Computed values

Task: estimate the r²SCAN result for Zn2TaN3 in Cmc21.
Answer: zinc phonon band centre 171 1/cm, tantalum phonon band centre 181 1/cm and nitrogen phonon band centre 546 1/cm

Q: What does r²SCAN give for La2(CN2)NCl in Cmmm?
A: The lanthanum phonon band centre is 133 1/cm, the carbon phonon band centre is 851 1/cm, the nitrogen phonon band centre is 516 1/cm and the chlorine phonon band centre is 128 1/cm.

Q: What does r2SCAN+rVV10 give for MgAl2Te3Se in P1?
A: The magnesium phonon band centre is 228 1/cm, the aluminum phonon band centre is 289 1/cm, the tellurium phonon band centre is 101 1/cm and the selenium phonon band centre is 137 1/cm.

Task: estimate the r²SCAN result for CaAl2As2O7 in R32.
Answer: calcium phonon band centre 184 1/cm, aluminum phonon band centre 485 1/cm, arsenic phonon band centre 239 1/cm and oxygen phonon band centre 462 1/cm